Computed values

| Formula | Symmetry | System | Theory | Remark | Substitutional energy [eV] |
|---|---|---|---|---|---|
| Y₆As₂SbBi₃ | P-1 | Ca-for-Y substitution (next to 3 As and 3 Bi), 1 in 18 | HSE06 | - | 0.9 |
| SrTcO₃ | C2/m | Bi-for-Tc substitution, 1 in 6 | TM | doubtful: it includes the strain energy of another functional's geometry | 3.1 |
| beta-HgB₄O₇ | - | Al-for-B substitution (site 2 of 2), 1 in 16 | PET-OMAD-S (machine-learned potential) | - | -0.3 |
| Bi3AsS6 | Cmc21 | Te substituting for S (next to 1 As and 3 Bi), 1 in 24 | BLYP | doubtful: it includes the strain energy of another functional's geometry | 0.2 |
| MgB₇ | C2/m | Pb-for-B substitution (site 2 of 5), 1 in 56 | r2SCAN | - | 7.2 |
| Zr₃Nb₂Ge₃ | P6₃/mcm | Sn-for-Ge substitution, 1 in 12 | r2SCAN+SOC | doubtful: it includes the strain energy of another functional's geometry | 1.0 |
| Ga₂Al₃N₂P₃ | P1 | Ge-for-Al substitution (site 2 of 3), 1 in 9 | r2SCAN | - | 2.4 |
| W₃MoS₄Se₂Te₂ | P3m1 | Cl-for-S substitution (site 4 of 4), 1 in 16 | rVV10 | - | 1.3 |